DFT results

1. Mn₃Co₄Al in Cmmm, no. 65, (001) in-plane biaxial strain of +1.5%: MACE-MPA-0 (machine-learned potential) energy relative to the unstrained cell 4.478 meV/atom, mean in-plane stress, positive in tension 4.053 GPa
2. Sn2Te3 in R-3m, +3.6% biaxial strain in the (0001) plane: r2SCAN+rVV10 volume 32.4 Å³ per atom
3. PtNi₃Cu₂ in P3̄m1, no. 164: optB88-vdW density of states within about 0.4 eV of the Fermi level 1.269 states/eV per atom, spin polarisation near the Fermi level -32.08 %, largest spin moment on one atom 0.422 μB
4. YPt₂NiGa₄ in R3̄m, no. 166: hybrid DFT (HSE06) bulk modulus 124 GPa
5. Ti₄Al₃ in P6/mmm, no. 191, -1% strain applied along the [112̄0] axis: vdW-DF-C09 density of states within about 0.2 eV of the Fermi level 0.582 states/eV per atom
6. CaCoAgSi₂ in I4̄m2, no. 119, lattice fixed to that of CaCoCuSi₂: hybrid DFT (HSE06) bulk modulus 145 GPa
7. Sr₂ScRuO₆ in C2/m, no. 12: DFT (r2SCAN) magnetic moment 0.30 μB per atom
8. Y₅SiS₄ in I4/m, no. 87: PET-OMAD-S (machine-learned potential) (remark: without LO-TO splitting) highest zone-center phonon 338 cm⁻¹
9. Hf5ZrSn2Ge in Amm2, +2.4% uniaxial strain along [010]: DFT (PBEsol) volume 20.9 Å³ per atom
10. Sc₃Co₂Zn in P4/mmm, no. 123, ferromagnetic: AM05 computed band gap 0.00 eV
11. Sc₅Sb₄Se in I4/m, no. 87: SOGGA formation energy -1.10 eV per atom
12. ZnCd3S4 in Pm: DFT (PBEsol) hole mass (harmonic mean over directions) 0.360 m_e, median energy of the optical transitions 5.566 eV
13. 1T-HfTe2 in P-3m1, +2.4% shear strain between [11-20] and [0001]: rev-vdW-DF2 density of states within about 0.2 eV of the Fermi level 0.293 states/eV per atom, mean Fermi velocity 4.584 10⁵ m/s, energy relative to the unstrained cell 0.900 meV/atom, shear stress 0.406 GPa
14. PbCu₃O₂Se₂ in Fmm2, no. 42: DFT (PBEsol) formation energy -0.36 eV per atom
15. GeSn2Zn3O6 in P4mm, at 1 GPa: DFT (LDA) electron effective mass 0.69 electron masses
16. ordered Mg₀.₂₅Hg₀.₅Zn₀.₂₅Se in R3m, no. 160, lattice fixed to that of MgHg₂ZnS₄: SCAN+rVV10 computed smallest direct gap 0.588 eV
17. Fe₂Co in Cmcm, no. 63: PBEsol+DMFT largest lasting moment of a d shell in the paramagnet 1.961 μB, largest instantaneous moment of a d shell 2.434 μB
18. Ta₂FeIr₃ in Cmmm, no. 65, lattice fixed to that of V₂FeIr₃: PET-OMat-S (machine-learned potential) shear modulus (Hill average) 200.7 GPa, Young's modulus (Hill average) 525.7 GPa, Poisson's ratio (Hill average) 0.310, longitudinal speed of sound in a polycrystal 5.945 km/s, transverse speed of sound in a polycrystal 3.120 km/s, elastic Debye temperature 437.9 K
19. CsSrCO3F in P-6m2, -1% biaxial strain in the (11-20) plane: hybrid DFT (HSE06) electron effective mass 0.52 electron masses
20. B₇P₃As₂Sb₂ in R3m, no. 160: DFT (r2SCAN) (remark: doubtful: the gap is so narrow that the bands may be inverted) hole mass (harmonic mean over directions) 0.332 m_e
21. ordered In₀.₄Ga₀.₆P in Imm2, no. 44, (100) in-plane biaxial strain of +1.6%: DD-RSH-CAM computed smallest direct gap 1.631 eV; vs experiment: In0.4Ga0.6P (alloy, F-43m): optical gap = 1.85 eV (continuous film 3-3.5 nm thick on GaP(111), ion-implanted and annealed, light absorption edge extrapolation)
22. Sn7Ge4Si in P3m1: DFT (r2SCAN) formation energy 0.10 eV per atom
23. Mn₂FePtPd₂ in P4mm, no. 99: MS-PBEl (remark: not the ground state) reflectance at 589 nm 55.30 %, refractive index at 589 nm 2.422, extinction coefficient at 589 nm 3.157, refractive index at 193 nm 1.084, extinction coefficient at 193 nm 1.769
24. ordered Mo₀.₇₅W₀.₂₅O₃ in Cm, no. 8, (001) in-plane biaxial strain of +3%: HSEsol computed band gap 3.38 eV